Calculated properties

Hf6CuTe2 in P-62m, (10-10) surface, 6.5 Å film
functional: vdW-DF3-opt1
theoretical E_gap: 0.00 eV

CsRbSnBr₆ in F4̄3m
functional: r²SCAN+SOC
theoretical E_gap: 1.53 eV

Pt₂Ni₈Ga (1 1 0) surface in C2/m, 3.5 Å thick film
functional: HSE06
theoretical E_gap: 0.00 eV

Ba₂Si₃ in Cmcm
functional: HSE12s
theoretical E_gap: 0.00 eV